Simulation summary

Within DFT (LDA), Y6BiO12 in R-3 is found to have a DOS near E_F (about ±0.4 eV) of 0.578 states/eV per atom.
Within GFN1-xTB (tight binding), WC-type zirconium monosulfide is found to have a DOS near E_F (about ±0.4 eV) of 2.311 states/eV per atom.
Within HSE03, Rh4NiPtAl6 in I4/mmm is found to have a DOS near E_F (about ±0.4 eV) of 0.341 states/eV per atom.
HfWMo2Te8 in C2 was studied in vdW-DF, where its DOS near E_F (about ±0.4 eV) equals 0.679 states/eV per atom.
Sc6AlGaSi4 in C2/m (+1.6% biaxial strain in the (001) plane, other dimensions held) was studied in DFT (PBEsol), where its DOS near E_F (about ±0.4 eV) equals 0.571 states/eV per atom, its E_strain equals 7.414 meV atom⁻¹ and its average in-plane stress (tensile positive) equals 3.890 GPa.
ZrTa3Si4Te4 in I4mm ((001)-plane biaxial strain: +2.4%, cell clamped out of plane) was studied in GAM, where its DOS near E_F (about ±0.4 eV) equals 0.396 states/eV per atom.
Within DFT (r2SCAN), Cu3AuIn8 in Pm-3m is found to have a DOS near E_F (about ±0.4 eV) of 0.306 states/eV per atom, a Voigt–Reuss–Hill shear modulus of 27.87 GPa, a Young's modulus E in the Hill approximation of 73.85 GPa, a highest zone-center phonon frequency of the computed cell of 168.6 cm⁻¹, a Hill-averaged Poisson ratio of 0.325 and a longitudinal wave velocity of the polycrystalline aggregate of 3.582 km s⁻¹.
Nb2NiRh3Al6 in I4mm was studied in DFT (r2SCAN), where its DOS near E_F (about ±0.4 eV) equals 0.406 states/eV per atom, its highest zone-center phonon frequency of the computed cell equals 393.0 cm⁻¹ and its ΔE_mix vs. P4/mmm NbNi2Al3 and P4/mmm NbRh2Al3 equals 15.47 meV atom⁻¹.